DFT results

Task: estimate the r²SCAN+rVV10 with HSE06 band edges result for monolayer GaSe on NbSe2 (remark: this method failed a lab check: a barrier's change between two contacts, against spectra).
Answer: n-SBH 2.13 eV and p-SBH 0.859 eV

Q: What does r²SCAN+rVV10 with HSE06 band edges give for a tetragonal ZrO₂(001)/cubic BeSe(100) heterostructure, coincidence cell 2?
A: The VBO (film − the substrate) is -3.56 eV and the CBO (film − the substrate) is -1.20 eV.

Task: estimate the r²SCAN with HSE06 band edges result for Yb on a Ge(110) substrate (remark: this method failed a lab check: a barrier's change between two nitrides or other such compounds on Si or Ge).
Answer: n-SBH 0.550 eV and p-SBH 0.103 eV

Task: estimate the r²SCAN+rVV10 result for a film of cubic TaN(100) on tetragonal HfO₂(101), coincidence cell 2.
Answer: shortest interatomic distance across the interface 2.04 Å and interface dipole (ID) -0.338 eV

Q: What does r²SCAN+rVV10 with HSE06 band edges give for cubic Yb(110)/cubic SrO(100), coincidence cell 2 (remark: this method failed a lab check: a barrier's change between two metals on one substrate)?
A: The n-SBH is 0.321 eV and the p-SBH is 4.45 eV.

Task: estimate the r²SCAN+rVV10 with HSE06 band edges result for a cubic LiI(100)/cubic Y₂O₃(110) heterostructure.
Answer: VBO (film − the substrate) 1.37 eV and CBO (film − the substrate) 0.654 eV

Q: What does r²SCAN+rVV10 with HSE06 band edges give for a cubic SnF₃(111)/tetragonal SrAu₂O₄(100) heterostructure?
A: The VBO (film − the substrate) is -0.341 eV and the CBO (film − the substrate) is 0.502 eV.

Q: What does r²SCAN+rVV10 give for a film of tetragonal CaZnF₄(001) on orthorhombic AlGaN₂(100) [wurtzite (11-20)]?
A: The interfacial work of separation is 2.86 J/m^2, the shortest interatomic distance across the interface is 1.77 Å and the interface dipole (ID) is 0.228 eV.

Task: estimate the r²SCAN+rVV10 result for P21/c Ba2TiO4(001) on P42/mmc PtS(110).
Answer: interfacial work of separation 0.959 J/m^2, shortest interatomic distance across the interface 2.12 Å and interface dipole (ID) -2.78 eV

Q: What does DFT (r2SCAN) give for Co2FeAl (Fm-3m)?
A: The atomic volume is 11.3 Å3/atom.

Task: estimate the r²SCAN with HSE06 band edges result for Pt3Ni on amorphous SiO2 (remark: a learned potential made the glass; doubtful).
Answer: p-SBH 4.25 eV

Task: estimate the r²SCAN+rVV10 with HSE06 band edges result for a tetragonal MgF₂(101)/rhombohedral MgB₉N(0001) heterostructure.
Answer: VBO (film − the substrate) -5.17 eV and CBO (film − the substrate) 2.11 eV